AuLaAsH [P3m1]; r²SCAN; volume per atom: 18.8 Å³ per atom
AlPtRuTi [P4mm]; r²SCAN; volume per atom: 14.5 Å³ per atom
AlIn3PSb3 [P3m1]; DFT-LDA; density of states N(E) averaged over approximately E_F ± 0.2 eV: 0.060 states/eV per atom
C15 NbCr2 [Fd-3m], +0.5% biaxial strain in the (001) plane; HISS; density of states N(E) averaged over approximately E_F ± 0.2 eV: 0.487 states/eV per atom; E_strained − E_unstrained: -0.282 meV atom⁻¹; average of the two in-plane principal stresses (tension taken as positive): -1.677 GPa